{"formula": "the third transition state in the aqueous cleavage of the Si-N bond of Si(NH2)3-N(CH3)2 (a cluster model of SiCN) by acid hydrolysis with H3O⁺", "case": "3 further explicit waters, etchant at 1 mol/L, associative path; at this point: Si-N breaks and H transfer", "xc": "ωB97M-V/SMD//B3LYP-D4", "Si–N(leaving group) Wiberg bond index": 0.07, "IAO-derived charge of the silicon center [e]": 1.82, "leaving-nitrogen IAO charge [e]": -0.52}
{"formula": "second transition state in the aqueous cleavage of the Si-N bond of SiF3-N(SiH3)2 (a cluster model of silicon nitride) by HF2⁻ with NH4⁺", "case": "3 further explicit waters, etchant at 1 mol/L, its parts already together, associative path; at this point: Si-F forms and H transfer", "xc": "ωB97M-V/SMD//B3LYP-D4", "Si–N(leaving group) Wiberg bond index": 0.66, "IAO-derived charge of the silicon center [e]": 1.96, "leaving-nitrogen IAO charge [e]": -1.34, "bond order (Wiberg) of the nascent Si–F bond": 0.15}
{"formula": "third transition state in the aqueous cleavage of the Si-N bond of SiF3-N(SiH3)2 (a cluster model of silicon nitride) by water", "case": "3 further explicit waters, in pure water, associative path; at this point: Si-N breaks", "xc": "ωB97M-V/SMD//B3LYP-D4", "Si–N(leaving group) Wiberg bond index": 0.26, "IAO-derived charge of the silicon center [e]": 2.03, "leaving-nitrogen IAO charge [e]": -1.13}
{"formula": "fourth intermediate in the aqueous cleavage of the Si-N bond of Si(NH2)2F-NHSiH3 (a cluster model of silicon nitride) by water", "case": "6 further explicit waters, in pure water, associative path; at this point: adduct", "xc": "ωB97M-V/SMD//B3LYP-D4", "Si–N(leaving group) Wiberg bond index": 0.44, "IAO-derived charge of the silicon center [e]": 1.81, "leaving-nitrogen IAO charge [e]": -0.94, "WBI of the newly formed Si–O bond": 0.76}